DFT results

With r2SCAN+rVV10, we obtain for cluster of 2 Ru atoms on Ta(110) (most stable cluster geometry obtained, surface reaction not included) (remark: this method missed its lab check) an average adatom–adatom binding energy per atom of the cluster, isolated-adatom reference (positive = attractive) of -0.13 eV, a binding energy of one atom to the rest of the adsorbed cluster, relative to an isolated adatom (positive if bound) of -0.26 eV, an energy per atom relative to the bulk metal of -0.11 eV and an average energy per atom needed to remove all atoms of the cluster from the surface to vacuum as free atoms of 6.78 eV.